Computed values

Nb5W4Mn (space group P4/mmm) was studied in DFT (r2SCAN), where its reflectance (450 nm) equals 54 %, its reflectance (550 nm) equals 56 %, its reflectance (633 nm) equals 59 % and its reflectance (650 nm) equals 60 %.